DFT results

- Cu2Sc3Zn9 in No. 71: r²SCAN Sc 3d orbital occupancy per atom 2.2, EF-referenced center of mass of the occupied Sc 3d partial DOS -1.67 eV, Cu 3d orbital occupancy per atom 9.8, EF-referenced center of mass of the occupied Cu 3d partial DOS -3.32 eV, Zn 3d orbital occupancy per atom 10, EF-referenced center of mass of the occupied Zn 3d partial DOS -7.45 eV
- Hf4In3N3Y2 in No. 15: r²SCAN Y 4d orbital occupancy per atom 1.9, EF-referenced center of mass of the occupied Y 4d partial DOS -2.67 eV, Hf 5d orbital occupancy per atom 2.7, EF-referenced center of mass of the occupied Hf 5d partial DOS -3.01 eV, In 5s orbital occupancy per atom 1.1, EF-referenced center of mass of the occupied In 5s partial DOS -6.20 eV
- C4Hf3Nb in No. 166: r²SCAN Hf 5d orbital occupancy per atom 2.8, Nb 4d orbital occupancy per atom 3.8, C 2p orbital occupancy per atom 3.3, EF-referenced center of mass of the occupied C 2p partial DOS -3.45 eV
- K2N4NpPa in No. 10: r²SCAN K 3p orbital occupancy per atom 6.0, centre of gravity of the occupied K 3p states with respect to the top of the valence band -14.86 eV, Pa 6d orbital occupancy per atom 1.9, centre of gravity of the occupied Pa 6d states with respect to the top of the valence band -3.21 eV, Pa 5f orbital occupancy per atom 1.6, centre of gravity of the occupied Pa 5f states with respect to the top of the valence band -1.97 eV
- CsHfNaS3 in No. 63: r²SCAN+rVV10 Cs 5p orbital occupancy per atom 6.0, centre of gravity of the occupied Cs 5p states with respect to the top of the valence band -7.49 eV, Hf 5d orbital occupancy per atom 2.7, S 3p orbital occupancy per atom 4.9, centre of gravity of the occupied S 3p states with respect to the top of the valence band -1.59 eV
- CaTi2Bi2O in P4/mmm: r²SCAN Ti 3d orbital occupancy per atom 2.7, EF-referenced center of mass of the occupied Ti 3d partial DOS -2.24 eV, Bi 6s orbital occupancy per atom 1.8, EF-referenced center of mass of the occupied Bi 6s partial DOS -11.16 eV, Bi 6p orbital occupancy per atom 4.1, EF-referenced center of mass of the occupied Bi 6p partial DOS -2.65 eV
- NiGeTeO6 in P-31c: r²SCAN+U Ni 3d orbital occupancy per atom 8.2, centre of gravity of the occupied Ni 3d states with respect to the top of the valence band -2.44 eV, Ge 4s orbital occupancy per atom 0.6, centre of gravity of the occupied Ge 4s states with respect to the top of the valence band -7.80 eV, Ge 4p orbital occupancy per atom 0.9, centre of gravity of the occupied Ge 4p states with respect to the top of the valence band -4.77 eV
- CsZnUS3 in Cmcm: r²SCAN+rVV10 Cs 5p orbital occupancy per atom 6.0, centre of gravity of the occupied Cs 5p states with respect to the top of the valence band -10.19 eV, Zn 3d orbital occupancy per atom 10, centre of gravity of the occupied Zn 3d states with respect to the top of the valence band -8.81 eV, U 6d orbital occupancy per atom 2.1, U 5f orbital occupancy per atom 3.2
- Br2CoF2K2 in No. 12: r²SCAN+U K 3p orbital occupancy per atom 6.0, centre of gravity of the occupied K 3p states with respect to the top of the valence band -11.58 eV, Co 3d orbital occupancy per atom 7.2, centre of gravity of the occupied Co 3d states with respect to the top of the valence band -2.62 eV, Br 4p orbital occupancy per atom 5.7, centre of gravity of the occupied Br 4p states with respect to the top of the valence band -1.34 eV
- C13H13O5PW in No. 2: r²SCAN+rVV10 W 5d orbital occupancy per atom 5.2, centre of gravity of the occupied W 5d states with respect to the top of the valence band -2.20 eV, H 1s orbital occupancy per atom 0.7, centre of gravity of the occupied H 1s states with respect to the top of the valence band -5.19 eV, C 2p orbital occupancy per atom 2.7, centre of gravity of the occupied C 2p states with respect to the top of the valence band -4.86 eV
- Sr3Y(BO3)3 (BOYS) in No. 148: r²SCAN Y 4d orbital occupancy per atom 1.2, centre of gravity of the occupied Y 4d states with respect to the top of the valence band -3.14 eV, B 2p orbital occupancy per atom 1.0, centre of gravity of the occupied B 2p states with respect to the top of the valence band -4.01 eV, O 2p orbital occupancy per atom 5.0, centre of gravity of the occupied O 2p states with respect to the top of the valence band -2.32 eV
- GeO9Rb2Si3 in No. 176: r²SCAN Rb 4p orbital occupancy per atom 6.0, centre of gravity of the occupied Rb 4p states with respect to the top of the valence band -8.70 eV, Ge 4s orbital occupancy per atom 0.6, centre of gravity of the occupied Ge 4s states with respect to the top of the valence band -8.49 eV, Ge 4p orbital occupancy per atom 1.0, centre of gravity of the occupied Ge 4p states with respect to the top of the valence band -5.30 eV
- PdRhZr in No. 8: r²SCAN Zr 4d orbital occupancy per atom 2.8, EF-referenced center of mass of the occupied Zr 4d partial DOS -2.95 eV, Rh 4d orbital occupancy per atom 8.3, EF-referenced center of mass of the occupied Rh 4d partial DOS -2.57 eV, Pd 4d orbital occupancy per atom 9.2, EF-referenced center of mass of the occupied Pd 4d partial DOS -3.49 eV
- Ba2FeInO6 in No. 225: r²SCAN+U In 5p orbital occupancy per atom 0.7, EF-referenced center of mass of the occupied In 5p partial DOS -3.69 eV, O 2p orbital occupancy per atom 5.1, EF-referenced center of mass of the occupied O 2p partial DOS -1.80 eV
- Ag3Mg2O6Sb in No. 151: r²SCAN O 2p orbital occupancy per atom 5.2, centre of gravity of the occupied O 2p states with respect to the top of the valence band -3.33 eV
- K2GeO2S in C2/m: r²SCAN K 3p orbital occupancy per atom 6.0, centre of gravity of the occupied K 3p states with respect to the top of the valence band -12.29 eV, Ge 4s orbital occupancy per atom 0.7, centre of gravity of the occupied Ge 4s states with respect to the top of the valence band -7.32 eV, Ge 4p orbital occupancy per atom 1.3, centre of gravity of the occupied Ge 4p states with respect to the top of the valence band -3.99 eV